Computed values

A Zn atom (bonded to 4 O; 2.89 Å from the defect) at interstitial H (charge +1; as a hydroxyl; nearest metals Zn at 2.5 Å, Zn at 2.5 Å, Zn at 2.7 Å, Zn at 2.9 Å and Zn at 3.2 Å) in gallium zinc oxide (amorphous, 1 Ga per 2 Zn) was studied in DFT (r2SCAN) (remark: not checked against measurements; a learned potential made the glass; includes a lasting rearrangement of the glass; without the cell's charged background, about 0.2 eV higher per unit of positive charge; with the core hole its sign may differ), where its Zn 1s BE shift (initial state only) vs. mean Zn BE of the defect-free film equals 0.12 eV and its initial-state chemical shift of the Zn 1s XPS binding energy from the same atom's defect-free value equals 0.16 eV. an isolated neutral Be–Mg atom pair (lowest state found, V(r)/(Z_1Z_2e²/4πε_0r)) was studied in scalar-relativistic r²SCAN (remark: not checked against measurements), where its φ(r = 0.6 Å) equals 0.0881, its φ(r = 0.7 Å) equals 0.0631, its φ(r = 0.8 Å) equals 0.0469, its φ(r = 0.9 Å) equals 0.0363, its φ(r = 1 Å) equals 0.0292 and its φ(r = 1.1 Å) equals 0.0241. an adlayer of MeCp on Al/Sc-terminated Al3Sc(111) (lateral cell area: 2.03 nm²) was studied in rev-vdW-DF2 (remark: the surface itself rearranges), where its work function at a coverage of 2.5 per nm² equals 3.78 eV, its average Bader charge per adsorbate at a coverage of 2.5 nm⁻² equals -0.64 e, its work function at a coverage of 3.0 per nm² equals 3.78 eV, its average Bader charge per adsorbate at a coverage of 3.0 nm⁻² equals -0.64 e, its work function at a coverage of 3.4 per nm² equals 3.50 eV and its average Bader charge per adsorbate at a coverage of 3.4 nm⁻² equals -0.70 e. Within LAK on r²SCAN geometries, an O atom (bonded to 1 Ga and 3 Zn; 2.58 Å from the defect) at interstitial H (charge -1; as H on metal; nearest metals Zn at 1.8 Å, In at 2.0 Å, In at 2.4 Å, Ga at 2.7 Å and Ga at 2.7 Å) in InGaZnO₄ (amorphous, quench rate = 3 K/ps) (remark: such values missed their lab check; a learned potential made the glass; usually not the lowest form at this charge) is found to have a C_Q (e²qQ/h) of ¹⁷O of 1.75 MHz. Within detailed balance with unit sticking on RPBE//rev-vdW-DF2, MoOCl2 adsorbed on Mo(111) (remark: the same calculation in rev-vdW-DF2 missed its lab check on binding energies) is found to have a log10 of the desorption rate constant in s⁻¹ at 200 °C of -33.2, a log10 of the desorption rate constant in s⁻¹ at 300 °C of -24.1 and a log10 of the desorption rate constant in s⁻¹ at 400 °C of -17.8. the OH* adlayer on β-Mo₂N(001) (Mo/N termination) (lateral cell area: 1.08 nm²) was studied in rev-vdW-DF2, where its work function at a coverage of 7.4 per nm² equals 4.65 eV, its average Bader charge per adsorbate at a coverage of 7.4 nm⁻² equals -0.55 e, its work function at a coverage of 9.3 per nm² equals 5.03 eV, its average Bader charge per adsorbate at a coverage of 9.3 nm⁻² equals -0.53 e, its work function at a coverage of 11.1 per nm² equals 5.38 eV and its average Bader charge per adsorbate at a coverage of 11.1 nm⁻² equals -0.51 e. Within rev-vdW-DF2//r²SCAN+rVV10, adsorbed N₂ on Si(110):H with every surface Si site bearing one H (molecularly adsorbed at 0.80 per nm²) (remark: not checked against measurements) is found to have an E_ads (negative for stable adsorption) of -0.08 eV. NaCl-type yttrium monosulfide ((111) single crystal, transport along [101̄], fully diffuse surface scattering (p = 0)) was studied in r²SCAN + a Boltzmann size-effect model (remark: not checked against measurements; its bulk resistivity comes from a calculation that missed its lab check), where its line resistivity at 295 K (5 nm CD, aspect ratio 1) equals 43.7 μΩ·cm, its line resistivity at 295 K (10 nm CD, aspect ratio 1) equals 33.0 μΩ·cm and its line resistivity at 295 K (20 nm CD, aspect ratio 1) equals 28.0 μΩ·cm. ZrCp(NMe2)3 adsorbed on amorphous SiO2 with 4.1 OH per nm² (molecularly adsorbed at 0.69 per nm²) was studied in HSE06-D3//r²SCAN+rVV10 (remark: the same calculation in r2SCAN+rVV10 missed its lab check; one small patch, and a learned potential made the glass; the surface is metastable, as it has a lower form; at best metastable, as a reacted form is lower in r2SCAN+rVV10), where its E_ads (negative for stable adsorption) equals -1.39 eV. Within r²SCAN on r²SCAN+rVV10 geometries, a C atom (bonded to H and 2 C) of intact adsorbed hexafluoroacetylacetone (enol) on clean C54-TiSi₂(001) (adsorbate coverage of 0.64 per nm²) (remark: the thin slab distorts; the surface is metastable, as it has a lower form) is found to have a ground-state Bader charge of C of 0.19 e, a Bader charge on C in the core-hole state, including the charge of the hole of -1.20 e and a ΔN_Bader of the adsorbate (core-hole state minus ground state, overestimates charge transfer) of 0.64. Within G0W0 from r²SCAN + r²SCAN relaxation energies, interstitial P in wurtzite GaN in P63mc (remark: a lower state may be missing; the host's gap may be too narrow; not converged with the cell's size; not checked against measurements) is found to have a (0/-1) thermodynamic transition level above the valence band edge of 3.02 eV. CH3N(CH3)CHO adsorbed on Cu(111) was studied in optB88-vdW//rev-vdW-DF2 (remark: the same calculation in rev-vdW-DF2 missed its lab check), where its adsorption energy (negative values indicate binding) equals -0.74 eV and its formation energy ΔE_f with respect to gaseous CH₄, NH₃, H₂O and H₂ equals 2.64 eV. Within HSE06 + Boltzmann transport with a constant mean free path, δ-ZrH2 in Fm-3m (r2SCAN structure) (remark: not checked against measurements; the lattice has imaginary phonons at 295 K in one or more functionals) is found to have a [ρ(B) − ρ(0)]/ρ(0) (orbital, B ⊥ J, mean of three axes, Bλ = 100 T nm) of 0.44 %, a [ρ(B) − ρ(0)]/ρ(0) (orbital, B ⊥ J, mean of three axes, Bλ = 1000 T nm) of 24 %, a relative resistivity change from orbital motion in a longitudinal magnetic field, averaged over three axes at Bℓ = 100 T nm of 0.29 % and a relative resistivity change from orbital motion in a longitudinal magnetic field, averaged over three axes at Bℓ = 1000 T nm of 10 %. Within r²SCAN+rVV10, the reaction Ta(NMe2)5 → Ta(NMe2)4* + NMe2* (Ta(NMe2)5 = pentakis(dimethylamido)tantalum) at a full inhibitor layer of (dimethylamino)trimethylsilane (bound by SiMe3(NMe2) → SiC5H14N* + ½ H2; 2.0 per nm²) on pristine W(110) (slab cell with a surface area of 1.48 nm²) (remark: not checked against measurements; the inhibitors move aside, over an unknown barrier) is found to have a transition-state energy relative to the separated reactants of 2.14 eV, a reaction barrier from the adsorbed state of 2.77 eV and a ΔE‡ shift of the TS level by the inhibitor (inhibited − uninhibited, best site on each) of 4.69 eV. the reaction 3 Rh(acac)(CO)2(g) + 8 SiH3Cl(g) → Rh3Si4(s) + 3 CH3CCH(g) + 4 SiCl2(g) + 3 CH2CO(g) + 6 CO(g) + 21/2 H2(g) + 3 H2O(g) (acac: acetylacetonate) was studied in CCSD(T) with measured sublimation enthalpies and rev-vdW-DF2's formation energy of the solid, where its reaction enthalpy at 298 K equals 9.73 eV. the saddle point for the gas-phase SiH₂I₂ + HCOOH → SiHI₂OCHO + H₂ protonolysis reaction (reaction path with 2S+1 = 1) was studied in ωB97X-D3(BJ), where its forming H–H bond length equals 1.01 Å and its MBO of the forming H–H bond equals 0.41.